We ran AM05 on AuPt$_{3}$ in #221 and found that its E$_{f}$ is 0.07 eV/atom.
We ran DFT-PBEsol on Zn$_{2}$Cd$_{3}$MgTe$_{6}$ in #156 and found that its E$_{f}$ is -0.44 eV/atom.
We ran TPSS on V$_{2}$ScN$_{2}$Br in #187 (remark: doubtful: it includes the strain energy of another functional's geometry) and found that its E$_{f}$ is -0.92 eV/atom.
We ran DFT-PBEsol on WMo3Se2Te6 in P-6m2 (remark: doubtful: it includes the strain energy of another functional's geometry) and found that its E$_{f}$ is -0.29 eV/atom.
When GeSb$_{2}$S$_{4}$ in #119 is calculated with DFT (LDA), the E$_{f}$ is -0.29 eV/atom.
When erbium niobate in I-4m2 is calculated with DFT-PBE, the E$_{f}$ is -3.00 eV/atom.
When KScSn2O6 in P4/mmm is calculated with DFT-PBE, the E$_{f}$ is -1.81 eV/atom.
We ran DFT (LDA) on normal spinel Mg2SnO4 in Fd-3m (remark: doubtful: it includes the strain energy of another functional's geometry) and found that its E$_{f}$ is -2.41 eV/atom.
When fluorite-type SiO$_{2}$ is calculated with MACE-MPA-0 (machine-learned potential), the E$_{f}$ is -1.82 eV/atom. When SiO2 (phase not stated) is measured, the formation enthalpy is -911 kJ/mol.
When ZrHf$_{2}$GeO$_{8}$ in #65 is calculated with MACE-MPA-0 (machine-learned potential), the E$_{f}$ is -3.12 eV/atom.
We ran DFT-r2SCAN on wurtzite BAs in P63mc and found that its E$_{f}$ is -0.10 eV/atom.
We ran DFT-r2SCAN on Sr2AlNbO6 in P4/mmm (remark: doubtful: it includes the strain energy of another functional's geometry) and found that its E$_{f}$ is -3.29 eV/atom.
When TiRuP in P-62m is calculated with DFT-PBE (remark: doubtful: it includes the strain energy of another functional's geometry), the E$_{f}$ is -1.01 eV/atom.
We ran DFT-PBEsol on Bi2PbZrO6 in Pmm2 and found that its E$_{f}$ is -1.72 eV/atom.
We ran MACE-MPA-0 (machine-learned potential) on ZnCoSi$_{2}$As$_{2}$ in #160 (remark: doubtful: it relaxed to a cell whose proportions differ from the given one's by over 8%) and found that its E$_{f}$ is 0.05 eV/atom.
We ran DFT-PBE on NiCo$_{2}$VSi$_{2}$ in #31 and found that its E$_{f}$ is -0.48 eV/atom.
We ran DFT-PBE on ordered Mg$_{0.8}$Zn$_{0.2}$O in #71 and found that its E$_{f}$ is -2.39 eV/atom.
When ordered LuTa$_{0.5}$Nb$_{0.5}$O$_{4}$ in #5 is calculated with LAK (remark: doubtful: it includes the strain energy of another functional's geometry), the E$_{f}$ is -3.52 eV/atom.
We ran LAK on In3GaAs2P2 in P-4m2 (remark: doubtful: it includes the strain energy of another functional's geometry) and found that its E$_{f}$ is -0.45 eV/atom.
When FeC$_{2}$N$_{2}$Te$_{2}$ in #12 is calculated with r2SCAN+rVV10 (remark: doubtful: it includes the strain energy of another functional's geometry), the E$_{f}$ is 0.32 eV/atom.
We ran DFT-PBEsol on NaZnHCl2 in #47 and found that its E$_{f}$ is -0.96 eV/atom.
We ran DFT-PBE on NiS$_{3}$ in #47 and found that its E$_{f}$ is 0.18 eV/atom.
We ran PET-OMAD-S (machine-learned potential) on KC8 in Fddd and found that its E$_{f}$ is -0.07 eV/atom. As measured, it has a formation enthalpy of -32.5 kJ/mol (from graphite and excess metal).
We ran DFT-PBEsol on Sn$_{2}$Pb$_{3}$Se$_{5}$ in #12 and found that its E$_{f}$ is -0.49 eV/atom.